{"compound": "Al3GaInY2P7", "space_group": "Cm", "method": "LAK", "remark": "doubtful: it includes the strain energy of another functional's geometry", "formation energy [eV/atom]": -0.76}
{"compound": "InTlNa2Br4", "space_group": "Imma", "method": "r2SCAN", "formation energy [eV/atom]": -1.40}